With r2SCAN+SOC, we obtain for a (0001)-oriented surface of rhombohedral V<sub>4</sub>Mo<sub>3</sub> [R-3m] (6.2 Å thick film) a D(E) averaged from about 0.2 eV below to about 0.2 eV above E<sub>F</sub> of 1.451 states/eV per atom. With PBEsol, we obtain for the (100) surface of Au2Ag3Zn6 [C2/m] (18.7 Å film) a D(E) averaged from about 0.2 eV below to about 0.2 eV above E<sub>F</sub> of 0.286 states/eV per atom. With HSE06, we obtain for a (010)-oriented surface of monoclinic Zr<sub>2</sub>TiC<sub>2</sub> [C2/m] (4.7 Å thick film) a D(E) averaged from about 0.2 eV below to about 0.2 eV above E<sub>F</sub> of 0.561 states/eV per atom. Calculations on hexagonal RuAl<sub>6</sub>Si<sub>2</sub> [P-62m] with MS1 yield a D(E) averaged from about 0.2 eV below to about 0.2 eV above E<sub>F</sub> of 0.287 states/eV per atom. With r2SCAN, we obtain for a (110)-oriented surface of tetragonal SrCa<sub>2</sub>Ga [P4/mmm] (7.9 Å thick film) a D(E) averaged from about 0.2 eV below to about 0.2 eV above E<sub>F</sub> of 0.889 states/eV per atom. With PBEsol, we obtain for monoclinic ScZr<sub>2</sub>Au<sub>6</sub> [C2/m] a D(E) averaged from about 0.2 eV below to about 0.2 eV above E<sub>F</sub> of 0.411 states/eV per atom, a G<sub>VRH</sub> of 31.15 GPa, an E<sub>VRH</sub> of 87.55 GPa, a ν<sub>VRH</sub> of 0.405, a longitudinal wave velocity of the polycrystalline aggregate of 3.710 km/s and a transverse elastic wave velocity in the polycrystal of 1.480 km/s. Calculations on a (101)-oriented surface of tetragonal ordered Ti<sub>2</sub>Ge<sub>0.5</sub>Si<sub>0.5</sub> [P4/mcc] (9.6 Å thick film) with r2SCAN yield a D(E) averaged from about 0.2 eV below to about 0.2 eV above E<sub>F</sub> of 0.731 states/eV per atom. With OFR2, we obtain for tetragonal Pt<sub>3</sub>In [I4/mmm] a D(E) averaged from about 0.2 eV below to about 0.2 eV above E<sub>F</sub> of 0.879 states/eV per atom and a ⟨v<sub>F</sub>⟩ of 3.392 10⁵ m/s. Calculations on a thin film exposing the (100) face of PdAuAg (about 9 Å thick, orientation given in the ordered crystal's axes, with copper in place of the outermost silver) with HSE06 yield a D(E) averaged from about 0.2 eV below to about 0.2 eV above E<sub>F</sub> of 0.250 states/eV per atom. With PBEsol, we obtain for a (100) film of PdAu4Ag3 (about 10 Å thick ({110} on the underlying tetragonal axes), with Cu for the outermost Ag) a D(E) averaged from about 0.2 eV below to about 0.2 eV above E<sub>F</sub> of 0.300 states/eV per atom. Calculations on a (11-20)-oriented surface of 1T-palladium diselenide [P-3m1] (3.8 Å thick film) with LDA yield a D(E) averaged from about 0.2 eV below to about 0.2 eV above E<sub>F</sub> of 0.474 states/eV per atom. Calculations on a (001)-oriented surface of monoclinic La<sub>2</sub>Ni<sub>3</sub>Si<sub>2</sub> [C2/m] (5.9 Å thick film) with HSE06 yield a D(E) averaged from about 0.2 eV below to about 0.2 eV above E<sub>F</sub> of 0.396 states/eV per atom. With r2SCAN+SOC, we obtain for a (110)-oriented surface of tetragonal Ti<sub>2</sub>RuAu [P4/mmm] (8.6 Å thick film) a D(E) averaged from about 0.2 eV below to about 0.2 eV above E<sub>F</sub> of 0.935 states/eV per atom. Calculations on the (11-20) surface of MgScS2 [R-3m] (7.2 Å film) with WC yield a D(E) averaged from about 0.2 eV below to about 0.2 eV above E<sub>F</sub> of 0.685 states/eV per atom. Calculations on a (100)-oriented surface of orthorhombic Ta<sub>2</sub>Al<sub>3</sub> [Fdd2] (6.8 Å thick film) with HSE06 yield a D(E) averaged from about 0.2 eV below to about 0.2 eV above E<sub>F</sub> of 0.375 states/eV per atom. With HISS, we obtain for the (101) surface of MgHf4In5 [P4/mmm] (9.2 Å film) a D(E) averaged from about 0.2 eV below to about 0.2 eV above E<sub>F</sub> of 0.544 states/eV per atom. With PBEsol, we obtain for a (110)-oriented surface of tetragonal Zr<sub>3</sub>Pd<sub>5</sub> [P4/mmm] (12.2 Å thick film) a D(E) averaged from about 0.2 eV below to about 0.2 eV above E<sub>F</sub> of 0.658 states/eV per atom. With SOGGA, we obtain for the (10-11) surface of Sr6Pt2Au [P-31m] (9.5 Å film) a D(E) averaged from about 0.2 eV below to about 0.2 eV above E<sub>F</sub> of 0.601 states/eV per atom. With LDA (VWN), we obtain for half-Heusler TmAuSn a D(E) averaged from about 0.2 eV below to about 0.2 eV above E<sub>F</sub> of 4.986 states/eV per atom, a ⟨v<sub>F</sub>⟩ of 0.528 10⁵ m/s, a spin polarisation near the Fermi level of -90.37 % and a largest local magnetic moment (spin contribution) of 1.402 μB. With HSE06, we obtain for a (10-11) film of CoNi2Al2 (about 9 Å thick (on the ordered crystal's own axes), with Si for the outermost Al) a D(E) averaged from about 0.2 eV below to about 0.2 eV above E<sub>F</sub> of 0.244 states/eV per atom, a spin polarisation near the Fermi level of 10.86 % and a largest local magnetic moment (spin contribution) of 1.621 μB. With HISS, we obtain for a (100)-oriented surface of tetragonal Sr<sub>2</sub>NiO<sub>3</sub>Cl [P4/nmm] (9.5 Å thick film) a D(E) averaged from about 0.2 eV below to about 0.2 eV above E<sub>F</sub> of 0.063 states/eV per atom, a spin polarisation near the Fermi level of 100 % and a largest local magnetic moment (spin contribution) of 1.137 μB. Calculations on a freestanding sheet of monoclinic SnSbTe<sub>3</sub> [P2<sub>1</sub>/m] (number of layers: 2) with HSE06 yield a D(E) averaged from about 0.2 eV below to about 0.2 eV above E<sub>F</sub> of 0.413 states/eV per atom. With rev-vdW-DF2, we obtain for tetragonal FeCo<sub>4</sub>Ni<sub>4</sub> [I4/mmm] a D(E) averaged from about 0.2 eV below to about 0.2 eV above E<sub>F</sub> of 1.048 states/eV per atom, a spin polarisation near the Fermi level of -68.86 % and a largest local magnetic moment (spin contribution) of 2.609 μB. With HISS, we obtain for the (11-20) surface of Fe3Co2Ni [P3m1] (7.3 Å film) (remark: not the ground state; doubtful: the cells may be in different spin or electronic states, so their differences needn't come from the stated change) a D(E) averaged from about 0.2 eV below to about 0.2 eV above E<sub>F</sub> of 0.185 states/eV per atom and a spin polarisation near the Fermi level of 20.07 %.